Computed values

B2 CoFe in Pm-3m, (110) facet, d_slab = 8.0 Å | PBE | average distance from each atom to its closest neighbor 2.425 Å | geometric slab thickness excluding atomic radii 6.101 Å | minimum atomic pair distance r_min 2.378 Å
anti-CdI2-type dititanium oxide in P-3m1, (11-20) facet, d_slab = 4.5 Å | PBE | average distance from each atom to its closest neighbor 1.990 Å | geometric slab thickness excluding atomic radii 2.813 Å | minimum atomic pair distance r_min 1.936 Å
Pt2Rh intermetallic, slab model of the (0001) surface, ~14 Å slab cut parallel to {111} of the cubic parent structure, with Au occupying the outermost Pt sites | PBE | average distance from each atom to its closest neighbor 2.746 Å | vertical distance between the top and bottom atoms 11.52 Å | distance from a substituted site to the nearest host atom in the film 2.882 Å
lithium silver germanide LiAg2Ge in Fm-3m, (110) facet, d_slab = 4.5 Å | PBE | average distance from each atom to its closest neighbor 2.690 Å | geometric slab thickness excluding atomic radii 2.666 Å | minimum atomic pair distance r_min 2.653 Å
titanium tantalum aluminum carbide TiTaAlC in P-3m1, (10-10) facet, d_slab = 10.7 Å | PBE | average distance from each atom to its closest neighbor 2.287 Å | geometric slab thickness excluding atomic radii 9.354 Å | minimum atomic pair distance r_min 2.040 Å
Ta2O5 (tantalum pentoxide) in Pmmn, (100) facet, d_slab = 5.8 Å | PBEsol | average distance from each atom to its closest neighbor 1.905 Å | geometric slab thickness excluding atomic radii 5.203 Å | minimum atomic pair distance r_min 1.884 Å
ScAgP2S6 in P-31c, sheet, 1 layer | r²SCAN+D3(BJ) | average distance from each atom to its closest neighbor 2.156 Å | vertical distance between the top and bottom atoms 3.339 Å | a-axis length 6.154 Å
GeSb2Te4 in R3m, sheet, 1 layer | rev-vdW-DF2 | average distance from each atom to its closest neighbor 2.981 Å | vertical distance between the top and bottom atoms 11.15 Å | a-axis length 4.236 Å